Computed values

With DFT-r2SCAN, we obtain for BiPSe3 in P2_1/m an atomic volume of 26.3 Å³ per atom.
Calculations on Cs2TeCl2Br4 in I4/mmm with DFT-PBEsol yield an atomic volume of 34.4 Å³ per atom.
With optB88-vdW, we obtain for Ru4Mn2SiGe in P4/mmm a net magnetic moment μ of 0.75 μB/atom.
Calculations on V4Hf3N7 in C2/m with MACE-MPA-0 (machine-learned potential) (remark: without LO-TO splitting) yield a top zone-centre optical mode of 641 cm-1.
Calculations on HfCaNa2Te4 in P2/m ((010)-plane biaxial strain: +2%) with DFT-HSE06 yield a calculated direct band gap of 0.813 eV, a strain energy E_s of 4.551 meV atom⁻¹ and a mean in-plane normal stress in the tension-positive convention of 1.152 GPa.
With vdW-DF-cx, we obtain for Pt2TiS2Se4 in P-3m1 ((0001)-plane biaxial strain: +1%) an atomic volume of 20.8 Å³ per atom.
With DFT-PBEsol, we obtain for Hf2CoPd9 in P4/mmm a D_calc of 12.75 g cm⁻³, an average nearest-neighbour interatomic distance of 2.739 angstrom, a cell parameter a of 3.911 angstrom, a unit cell dimension c of 11.70 angstrom and an average nearest-neighbor distance at the 12-coordinate Hf site of 2.777 angstrom.
With DFT-r2SCAN, we obtain for PdCs2S2 in Immm a calculated direct band gap of 1.650 eV.
With DFT-PBEsol, we obtain for PtLaSi2 in Cmcm a D_calc of 8.439 g cm⁻³, an average nearest-neighbour interatomic distance of 2.617 angstrom, a cell parameter a of 4.313 angstrom, a lattice parameter b of 16.76 angstrom, a unit cell dimension c of 4.248 angstrom and a mean radius of the first coordination shell around the silicon site of 2.437 angstrom.
With MN12-SX, we obtain for inverse perovskite Sr3GeO in Pnma (at a pressure of 4 GPa) (remark: doubtful: the k-mesh, or the interpolation on it, may be too coarse) an E_onset (α = 10 μm⁻¹) of 1.052 eV, a reflectivity R(λ = 589 nm) of 33.87 %, a n(589 nm) of 3.461 and an imaginary refractive index (589 nm) of 1.016.
With rigid-ion Morse (force field), we obtain for Mg2GeSiO6 in Cc (+2.4% axial strain along [001] at fixed cross-section) (remark: doubtful: this method may have relaxed the cell to another structure than the given one) a strain energy E_s of 4.003 meV atom⁻¹ and a tension-positive uniaxial stress of 4.531 GPa.
Calculations on In3AuAl3Ge2 in P-62m (+2.4% biaxial strain in the (10-10) plane) with DFT-HSE06 yield a D(E) averaged from about 0.2 eV below to about 0.2 eV above E_F of 0.341 states/eV per atom and a mean in-plane normal stress in the tension-positive convention of 2.511 GPa.